Computed values

HfGeN$_{2}$ (No. 187); r²SCAN; formation energy per atom: -0.37 eV per atom